Computed values

HSE gives F at an interstitial site neighboring a Cl-for-O substitution in monoclinic zirconium oxide (charge +1, spin 1/2, on the O site with 3 Zr at a mean 2.09 Å, about C1 symmetry, nucleus: Zr with 7 O at 2.06 to 2.26 Å, 2.26 Å from the atom with the most spin) (remark: this charge is never the stable one; the isotropic part is numerically unsure by about 3 MHz; the isotropic part lacks core polarization) an a_iso(⁹¹Zr) of 8.31 MHz.